formula, space group, system, theory, result
Sc3Hf2AlRh6, Immm, -, TM, density of states within about 0.4 eV of the Fermi level 0.589 states/eV per atom
CdAt₃, No. 5, -, TM, hole mass (harmonic mean over directions) 0.888 m_e
WC-type NbN, No. 187, +2.4% shear deformation between [112̄0] and [0001], MACE-MPA-0 (machine-learned potential), energy relative to the unstrained cell 2.724 meV/atom; shear stress 3.307 GPa
NiIr₅, No. 187, -, r²SCAN+rVV10, volume 13.6 Å³ per atom